Al1 Ti2 W1 (P4/mmm) | DFT (r2SCAN) | elastic modulus C13 104.8 GPa | elastic modulus C33 222.4 GPa | elastic modulus C44 87.63 GPa | ν_VRH 0.280 | polycrystalline longitudinal sound velocity 5.721 km s⁻¹ | polycrystalline shear wave velocity 3.163 km s⁻¹
Al1 Co3 Sc2 (P6₃/mmc), lattice parameters set to Sc₂Co₃In values | DFT-PBEsol | elastic modulus C13 56.41 GPa | elastic modulus C33 91.72 GPa | elastic modulus C44 29.15 GPa | largest local spin magnetic moment μ_spin 0.827 μ_B | ν_VRH 0.327
Ba1 Cd2 Sr1 (R3m) | DFT (r2SCAN) | elastic modulus C13 8.92 GPa | elastic modulus C33 12.78 GPa | elastic modulus C44 5.61 GPa | ν_VRH 0.271 | polycrystalline longitudinal sound velocity 2.436 km s⁻¹ | polycrystalline shear wave velocity 1.365 km s⁻¹
Mn4 Ni3 Pd2 Pt1 (P4mm) | DFT-PBEsol | elastic modulus C13 166.8 GPa | elastic modulus C33 184.0 GPa | elastic modulus C44 106.1 GPa | largest local spin magnetic moment μ_spin 3.669 μ_B | ν_VRH 0.367 | polycrystalline longitudinal sound velocity 4.855 km s⁻¹